Calculated properties

Compound, Case, Theory, Remark, C_Q (e²qQ/h) of ¹⁷O [MHz], η (EFG)
am-InGaZnO₄, "O atom (bonded to 1 Ga and 3 Zn; 3.60 Å from the defect) at an O vacancy holding two H (charge 0; as two H on metals; the missing O was bonded to 1 Ga and 3 Zn; nearest metals Zn at 1.7 Å, Zn at 1.9 Å, Zn at 2.5 Å, Ga at 3.1 Å and In at 3.4 Å)", r²SCAN, such values missed their lab check; a learned potential made the glass, -2.53, 0.79